Relaxed structures from a DFT study of the aqueous cleavage of the B-O bond of B(OH)2-OSi(OH)3 (a cluster model of borosilicate glass) by F⁻; no further explicit waters

They can include metastable forms and fragments. Learned potentials proposed many of the starting structures.

The reactants' complex (1 B, 1 F, 5 H, 6 O and 1 Si atoms, charge -1, singlet), relaxed in B3LYP-D4 in a continuum of water:
14
pbc="F F F"
O -2.152 -1.687 0.053
Si -0.815 -0.893 0.576
O 0.451 -1.889 0.658
O -1.16 -0.355 2.087
O -0.557 0.375 -0.418
B 0.332 1.32 -0.877
O -0.241 2.391 -1.534
O 1.679 1.255 -0.734
F 2.632 -0.771 0.402
H -2.161 -2.024 -0.855
H 1.389 -1.472 0.574
H -1.874 0.292 2.192
H 0.419 3.023 -1.854
H 2.058 0.436 -0.269

The products' complex (1 B, 1 F, 5 H, 6 O and 1 Si atoms, charge -1, singlet), relaxed in B3LYP-D4 in a continuum of water:
14
pbc="F F F"
O -0.636 -2.762 -0.204
Si -0.018 -1.401 0.513
O 0.115 -1.964 2.067
O -1.193 -0.206 0.487
O 1.282 -0.791 -0.133
B 0.558 2.385 -1.052
O 1.569 1.505 -1.093
O -0.694 2.22 -0.548
F 0.794 3.626 -1.586
H -0.732 -2.735 -1.167
H 0.501 -1.356 2.714
H -2.07 -0.404 0.847
H 1.406 0.557 -0.683
H -0.881 1.326 -0.163

An intermediate (1 B, 1 F, 5 H, 6 O and 1 Si atoms, charge -1, singlet), relaxed in B3LYP-D4 in a continuum of water:
14
pbc="F F F"
O -0.488 -1.427 1.932
Si -0.847 -0.087 1.049
O -1.644 0.805 2.171
O -1.825 -0.465 -0.221
O 0.45 0.684 0.47
B 1.082 0.482 -0.85
O 0.049 0.592 -1.886
O 1.749 -0.808 -0.971
F 2.055 1.548 -0.998
H 0.033 -2.118 1.497
H -2.01 1.656 1.89
H -1.393 -0.181 -1.062
H 0.355 0.223 -2.726
H 2.435 -0.903 -0.295
